DFT results

At the r2SCAN ΔSCF level, a Ga atom (with a share of the trapped electrons; neighbours O at 1.85, 1.87 and 1.91 Å; nearest metal In at 2.68 Å; 3.06 Å from the defect) at an O vacancy holding one H (charge -1; as H on metal; the missing O was bonded to 1 In, 2 Ga and 1 Zn; nearest metals Zn at 1.9 Å, Ga at 1.9 Å, In at 2.5 Å, Ga at 2.9 Å and Ga at 3.1 Å) in amorphous InGaZnO$_{4}$ (a-InGaZnO$_{4}$) (remark: not checked against measurements; a learned potential made the glass; it may ionize in a larger cell; metals trap two of the electrons, and in HSE06 such forms are almost never as stable as charge +1; includes a lasting rearrangement of the glass; without the cell's charged background, about 0.2 eV higher per unit of positive charge) shows a Ga 2p core-level shift (CLS) from the mean Ga binding energy in the pristine film of -0.79 eV.
According to r2SCAN+rVV10, the removal of one surface atom as AuCl3(g) on Cl-covered Au(100) at a coverage of 8.9 Cl atoms/nm², starting from the clean surface (surface unit cell of 1.34 nm²) (remark: not checked against measurements; a rebuilt layer, which a real surface needn't reach; an upper bound) has a removal energy of the most easily removed site found, with surface species providing any ligands of 2.10 eV.